First-principles data

LAK on r²SCAN geometries gives a Zn atom (bonded to 4 O; 3.98 Å from the defect) at an O vacancy holding one H (charge +1; as H on metal; the missing O was bonded to 1 Ga and 3 Zn; nearest metals Zn at 1.9 Å, Zn at 1.9 Å, Ga at 2.0 Å, Zn at 2.4 Å and Zn at 3.7 Å) in amorphous Ga-Zn-O with Ga:Zn = 1:1 (remark: such values missed their lab check; a learned potential made the glass) a quadrupole coupling C_Q of ⁶⁷Zn of 23.9 MHz. LAK on r²SCAN geometries gives a Zn atom (bonded to 4 O; 3.44 Å from the defect) at interstitial H (charge -1; as H on metal; nearest metals Zn at 1.7 Å, Zn at 1.9 Å, Zn at 2.0 Å, Zn at 3.1 Å and Zn at 3.4 Å) in amorphous In-Ga-Zn oxide (In:Ga:Zn = 1:3:6) (remark: such values missed their lab check; a learned potential made the glass; usually not the lowest form at this charge; includes a lasting rearrangement of the glass; the sign means little, as η is near 1) a quadrupole coupling C_Q of ⁶⁷Zn of -20.1 MHz. LAK on r²SCAN geometries predicts that a Zn atom (bonded to 3 O; to 4 O without the defect; 2.16 Å from the defect) at an O vacancy with one H 4.0 Å away (charge -1; as H on metal; the missing O was bonded to 1 In, 1 Ga and 1 Zn; the metals nearest to the vacant site are Ga at 1.4 Å, In at 1.7 Å, Zn at 2.2 Å, Zn at 3.3 Å and In at 3.5 Å) in am-InGaZnO₄ (remark: such values missed their lab check; a learned potential made the glass; metals trap two of the electrons, and in HSE06 such forms are almost never as stable as charge +1) has a quadrupole coupling C_Q of ⁶⁷Zn of 50.9 MHz. r2SCAN meta-GGA gives a Zn atom (bonded to 4 O; 2.38 Å from the defect) at interstitial H (charge +1; as a hydroxyl; nearest metals Zn at 2.4 Å, In at 2.7 Å, In at 2.8 Å, In at 3.0 Å and In at 3.5 Å) in amorphous In-Zn oxide (In:Zn = 5:1) (remark: such values missed their lab check; a learned potential made the glass; the sign means little, as η is near 1) a quadrupole coupling C_Q of ⁶⁷Zn of -16.2 MHz and a field-gradient asymmetry η of 0.95. HSE06 on r²SCAN geometries predicts that a Zn atom (bonded to 5 O; to 4 O without the defect; 3.86 Å from the defect) at interstitial H (charge -1; as H on metal; nearest metals Zn at 1.7 Å, In at 1.9 Å, In at 2.8 Å, Zn at 2.8 Å and Zn at 2.9 Å) in amorphous In-Zn-O with In:Zn = 1:5 (remark: such values missed their lab check; a learned potential made the glass; usually not the lowest form at this charge) has a quadrupole coupling C_Q of ⁶⁷Zn of -11.3 MHz. r2SCAN meta-GGA gives a Zn atom (bonded to 4 O; 3.81 Å from the defect) at an O vacancy holding one H (charge +1; as H on metal; the missing O was bonded to 1 In and 3 Zn; nearest metals In at 1.8 Å, Zn at 2.1 Å, Zn at 2.2 Å, Zn at 2.2 Å and In at 3.3 Å) in amorphous In-Zn oxide (In:Zn = 1:3) (remark: such values missed their lab check; a learned potential made the glass) a quadrupole coupling C_Q of ⁶⁷Zn of -15.5 MHz and a field-gradient asymmetry η of 0.34. HSE06 on r²SCAN geometries predicts that a Zn atom (bonded to 4 O; 3.63 Å from the defect) at an O vacancy holding one H (charge +1; as H on metal; the missing O was bonded to 1 Ga and 3 Zn; nearest metals Ga at 1.7 Å, Zn at 2.0 Å, Zn at 2.3 Å, Zn at 2.4 Å and Zn at 3.4 Å) in amorphous Ga-Zn oxide (Ga:Zn = 1:5) (remark: such values missed their lab check; a learned potential made the glass) has a quadrupole coupling C_Q of ⁶⁷Zn of 22.0 MHz. LAK on r²SCAN geometries predicts that a Zn atom (bonded to 4 O; 2.88 Å from the defect) at an O vacancy holding two H (charge +2; as one H on metal and a hydroxyl; the missing O was bonded to 1 In and 3 Zn; nearest metals Zn at 1.9 Å, Zn at 2.0 Å, In at 2.2 Å, Zn at 2.2 Å and Zn at 2.8 Å) in amorphous In-Zn-O with In:Zn = 1:2 (remark: such values missed their lab check; a learned potential made the glass) has a quadrupole coupling C_Q of ⁶⁷Zn of 36.4 MHz. HSE06 on r²SCAN geometries gives a Zn atom (bonded to 4 O at 1.96 to 2.07 Å) in amorphous Ga-Zn-O with Ga:Zn = 1:2 (non-defective cell, melt-quench realization 7) (remark: such values missed their lab check; a learned potential made the glass) a quadrupole coupling C_Q of ⁶⁷Zn of 20.7 MHz. r2SCAN meta-GGA predicts that a Zn atom (bonded to 4 O; 2.83 Å from the defect) at an O vacancy (charge +2; the missing O was bonded to 3 In and 1 Zn; nearest metals In at 2.2 Å, Zn at 2.4 Å, In at 2.4 Å, In at 2.5 Å and Zn at 2.8 Å) in amorphous oxide with a metal composition of In:Ga:Zn = 2:1:3 (remark: such values missed their lab check; a learned potential made the glass) has a quadrupole coupling C_Q of ⁶⁷Zn of 21.7 MHz and a field-gradient asymmetry η of 0.47. HSE06 on r²SCAN geometries gives a Zn atom (bonded to 4 O; 2.86 Å from the defect) at an O vacancy (charge +2; the missing O was bonded to 3 In; nearest metals In at 2.3 Å, In at 2.7 Å, In at 2.8 Å, Zn at 2.9 Å and Zn at 3.0 Å) in amorphous In-Zn-O with In:Zn = 2:1 (remark: such values missed their lab check; a learned potential made the glass; includes a lasting rearrangement of the glass) a quadrupole coupling C_Q of ⁶⁷Zn of -21.3 MHz. LAK on r²SCAN geometries gives a Zn atom (bonded to 4 O; 3.76 Å from the defect) at interstitial H (charge -1; as a hydroxyl; nearest metals Zn at 2.3 Å, Zn at 2.5 Å, Zn at 2.5 Å, Zn at 2.6 Å and Ga at 2.9 Å) in amorphous In-Ga-Zn oxide (In:Ga:Zn = 1:1:4) (remark: such values missed their lab check; a learned potential made the glass; it may ionize in a larger cell; metals trap two of the electrons, and in HSE06 such forms are almost never as stable as charge +1; includes a lasting rearrangement of the glass) a quadrupole coupling C_Q of ⁶⁷Zn of -20.7 MHz.